Simulation summary

Y5MgGa4 (P4/mmm) by r2SCAN → principal EFG component V_zz at the Mg site 1.04 ×10²¹ V/m², (V_xx − V_yy)/V_zz at the Mg site 0.00, Mg NQCC (absolute value) 5.02 MHz, highest Mg NQR frequency 1.51 MHz
La8O5N3 (R-3m) by r2SCAN → principal EFG component V_zz at the N site -0.20 ×10²¹ V/m², (V_xx − V_yy)/V_zz at the N site 0.35, N NQCC (absolute value) 0.099 MHz, highest N NQR frequency 0.083 MHz
CsAgZrTe3 (P21/m) by r2SCAN+rVV10 → principal EFG component V_zz at the Cs site -5.10 ×10²¹ V/m², (V_xx − V_yy)/V_zz at the Cs site 0.46, Cs NQCC (absolute value) 0.423 MHz, highest Cs NQR frequency 0.089 MHz, principal EFG component V_zz at the Ag site 1.13 ×10²¹ V/m², (V_xx − V_yy)/V_zz at the Ag site 0.48
TaNb3Ru2 (Cmmm) by r2SCAN → principal EFG component V_zz at the Ta site -21.7 ×10²¹ V/m², (V_xx − V_yy)/V_zz at the Ta site 0.27, Ta NQCC (absolute value) 1663 MHz, highest Ta NQR frequency 354 MHz, principal EFG component V_zz at the Ru site 4.42 ×10²¹ V/m², (V_xx − V_yy)/V_zz at the Ru site 0.17
Ag2Pt(NH3)4(C2O4)2 (P21/c) by r2SCAN+rVV10 → principal EFG component V_zz at the Ag site -25.3 ×10²¹ V/m², (V_xx − V_yy)/V_zz at the Ag site 0.11
antiferroelectric potassium cyanide by r2SCAN → principal EFG component V_zz at the K site -0.82 ×10²¹ V/m², (V_xx − V_yy)/V_zz at the K site 0.57, K NQCC (absolute value) 1.19 MHz, highest K NQR frequency 0.629 MHz, principal EFG component V_zz at the C site -7.99 ×10²¹ V/m², (V_xx − V_yy)/V_zz at the C site 0.01
Li3Ba2TaN4 (C2/c) by r2SCAN → principal EFG component V_zz at the Ba site 10.8 ×10²¹ V/m², (V_xx − V_yy)/V_zz at the Ba site 0.73, Ba NQCC (absolute value) 61.9 MHz, highest Ba NQR frequency 33.6 MHz, principal EFG component V_zz at the Ta site 3.59 ×10²¹ V/m², (V_xx − V_yy)/V_zz at the Ta site 0.72
Sr2Pd2Sb (C2/c) by r2SCAN+rVV10 → principal EFG component V_zz at the Sr site 4.65 ×10²¹ V/m², (V_xx − V_yy)/V_zz at the Sr site 0.66, Sr NQCC (absolute value) 34.3 MHz, highest Sr NQR frequency 5.51 MHz, principal EFG component V_zz at the Pd site 15.7 ×10²¹ V/m², (V_xx − V_yy)/V_zz at the Pd site 0.37
Ca4Rh (Pm-3m) by r2SCAN → principal EFG component V_zz at the Rh site 0.00 ×10²¹ V/m²
LaAl2C2 (P-3m1) by r2SCAN → principal EFG component V_zz at the La site -20.0 ×10²¹ V/m², (V_xx − V_yy)/V_zz at the La site 0.00, La NQCC (absolute value) 99.6 MHz, highest La NQR frequency 21.3 MHz, principal EFG component V_zz at the Al site 0.72 ×10²¹ V/m², (V_xx − V_yy)/V_zz at the Al site 0.00
Sc5Mg2RuIr2 (P4/mbm) by r2SCAN → principal EFG component V_zz at the Mg site 0.52 ×10²¹ V/m², (V_xx − V_yy)/V_zz at the Mg site 0.78, Mg NQCC (absolute value) 2.51 MHz, highest Mg NQR frequency 0.688 MHz, principal EFG component V_zz at the Ru site -13.6 ×10²¹ V/m², (V_xx − V_yy)/V_zz at the Ru site 0.00
YCu7O12 (Im-3) by r2SCAN → principal EFG component V_zz at the Y site 0.00 ×10²¹ V/m², principal EFG component V_zz at the O site -13.4 ×10²¹ V/m², (V_xx − V_yy)/V_zz at the O site 0.12, O NQCC (absolute value) 8.31 MHz, highest O NQR frequency 2.48 MHz